Calculations on SnHf2S4Te2 (Cm) with rVV10 yield a DOS within ~0.4 eV of EF of 0.275 states/eV per atom, a Hill shear modulus of 8.03 GPa, a Hill Young's modulus EH of 21.59 GPa, an ω_max(Γ) of the simulation cell of 310.4 1/cm and a Poisson's ratio from the Hill-averaged bulk and shear moduli of 0.344. Calculations on L12 Pt3Hf with DFT-PBEsol yield a DOS within ~0.4 eV of EF of 0.144 states/eV per atom and an ω_max(Γ) of the simulation cell of 181.3 1/cm.